Calculated properties

When the O-Si(IV)-O pathway for oxygen transport in amorphous SiO₂ (structure A, around site 3, 119° and 126° Si-O-Si linkages) is calculated with HSE06, the formation energy with the atom's chemical potential taken in crystalline Si is 4.31 eV and the migration energy is 1.40 eV.
When a Σ11(113) GB in Rh with interstitial Si at site 1 is calculated with r2SCAN (our DFT code, on a learned potential's structure, mesh ang: 32), the average segregation energy per defect is -0.379 eV and the grain boundary energy per unit area is -0.0148 J/m².
When Ge hopping along Si¹⁺-C(for Si¹⁺)-NH(for O) at a Si(110)/SiO2 interface, model A (entry 48: Si-Si 2.31 Å, Si-O-Si 146°) at +1.4% strain is calculated with PET-MAD (a learned potential), the ΔE of the hop is -2.05 eV and the migration energy is 0.0798 eV.
We ran LDA (SIESTA, on a learned potential's structure, single-ζ) on a Σ9(221) CSL boundary in Cu with S inserted interstitially at site 1 and found that its specific resistance γR is 0.7485 fΩ m².
We ran r2SCAN (VASP, relaxed) on Sb in a void on the film side of the a-Ti₀.₆₂(Si,Ge)0.38/Si₀.₅Ge₀.₅ interface (sample 4, site 3, coordinated by 4 Ti, 1 Ge and 3 Si) and found that its segregation energy E_seg from the bulk is -1.66 eV, its change in electron barrier height (ΔΦB,n) is 0.0726 eV and its dopant-induced volume change ΔV is 6.24 Å^3.
We ran a tunnelling model on r2SCAN (VASP, relaxed, spin orbit: False) on Sb in a void of the film (site 2, with 2 Ti and 7 Si as neighbours) at a contact of amorphous Ti0.50Si0.50 on Si, sample 10 and found that its log₁₀[ρc/(Ω cm²)] is -9.38.
We ran PET-MAD (a learned potential, unrelaxed) on the Se dopant occupying Si site 3 in the amorphous Ti₀.₅₀Si₀.₅₀ contact film on Si (wide sample 4, neighboring atoms: 7 Ti and 3 Si) and found that its segregation energy E_seg from the bulk is -0.102 eV.
When atomic oxygen on the Zr(0001) surface following a 1 L O₂ exposure at 400 K is calculated with kinetic Monte Carlo on PET-MAD (a learned potential), the O coverage is 0.34 ML.
We ran PET-MAD (a learned potential) on C hopping along C(for Si³⁺)-C(for O)-C(for Si⁴⁺) at a Si(111)/SiO2 interface, model A (across 41: Si-O-Si 159°) and found that its ΔE of the hop is 0.000 eV and its migration energy is 1.97 eV.
We ran PET-MAD (a learned potential) on the Si(110)/SiO₂ interface (model A, ε = -4.0%) with Si hopping via O-Si⁴⁺-O around site 8 (θ(Si-O-Si) = 129°, 153°) and found that its formation energy with the atom's chemical potential taken in crystalline Si is 4.01 eV and its ΔE of the hop is -0.487 eV.
We ran PET-MAD (a learned potential) on Ge hopping along Si³⁺-O-Sn(for Si⁴⁺) at a Si(110)/SiO2 interface, model D (across 1: Si-O-Si 115°) and found that its formation energy with the atom's chemical potential taken in crystalline Si is -0.302 eV and its ΔE of the hop is 1.99 eV.
When the platinum (111) surface with adsorbed O atoms is calculated with r2SCAN (our DFT code, four layers), the O adsorption energy at 1/4 ML coverage is -1.22 eV, the E_ads(O) from 1/4 to 1/2 ML is -0.682 eV, the differential O adsorption energy from 1/2 to 1 ML is 0.524 eV and the surface-normal vibrational wavenumber of O at 1/4 ML is 471 cm^-1.
When Pt hopping along Si⁰-Si¹⁺-S(for O) at a Si(111)/SiO2 interface, model E (entry 21: Si-Si 2.38 Å, Si-O-Si 127°) at -1.5% strain is calculated with PET-MAD (a learned potential), the formation energy with the atom's chemical potential taken in crystalline Si is -0.185 eV and the migration energy is 3.28 eV.
When oxygen on a monolayer of Mo on Re(0001) is calculated with PET-MAD (a learned potential), the O adsorption energy at 1/4 ML coverage is -5.78 eV, the E_ads(O) from 1/4 to 1/2 ML is -5.04 eV, the differential O adsorption energy from 1/2 to 1 ML is -4.56 eV and the surface-normal vibrational wavenumber of O at 1/4 ML is 542 cm^-1.
We ran HSE06+SOC on As for Si in plane 4 (site 4, with 4 Si as neighbours) at a contact of amorphous Ti0.50Si0.50 on Si, sample 14 and found that its segregation energy E_seg from the bulk is -0.426 eV and its change in electron barrier height (ΔΦB,n) is -0.510 eV.
We ran PET-MAD (a learned potential) on Tl hopping along O-Si⁴⁺-O at a Si(110)/SiO2 interface, model A (around 40: Si-O-Si 160° and 117°) at -1.2% strain and found that its formation energy with the atom's chemical potential taken in crystalline Si is 3.75 eV and its ΔE of the hop is 1.01 eV.